trigonal NaVF$_{6}$ (space group P312) by DFT (r2SCAN) → theoretical density 2.84 g/cm³, E$_{compound}$ − E$_{competing}$ phases -98 meV per atom, E$_{coh}$ 4.41 eV atom⁻¹
hexagonal LiBH4 (space group P63mc) by hybrid DFT (HSE06) → theoretical E$_{g}$ 8.14 eV
Fe5Co4Si3 (space group P3m1) by DFT (r2SCAN) → bulk modulus K 244 GPa
hexagonal lutetium trihydroxide by DFT (r2SCAN) → theoretical density 6.54 g/cm³, E$_{compound}$ − E$_{competing}$ phases 11 meV per atom, E$_{coh}$ 4.90 eV atom⁻¹